First-principles data

## Al(N(CH3)2)2Cp adsorbed on Al/Ru-terminated RuAl(110)
detailed balance with unit sticking on optB88-vdW//rev-vdW-DF2 results
remark: the same calculation in rev-vdW-DF2 missed its lab check on binding energies; an adsorbate's ring lies on the surface, and has nearly left its metal
base-10 logarithm of the desorption rate constant in s⁻¹ at 200 °C: -19.4
base-10 logarithm of the desorption rate constant in s⁻¹ at 300 °C: -12.1
base-10 logarithm of the desorption rate constant in s⁻¹ at 400 °C: -7.0

## AlH₂(CH₂CHCH₂) on Al-terminated Ni₂Al₃(101̄1)
detailed balance with unit sticking on rev-vdW-DF2 results
remark: this method missed its lab check on binding energies
base-10 logarithm of the desorption rate constant in s⁻¹ at 200 °C: -8.7
base-10 logarithm of the desorption rate constant in s⁻¹ at 300 °C: -3.8
base-10 logarithm of the desorption rate constant in s⁻¹ at 400 °C: -0.4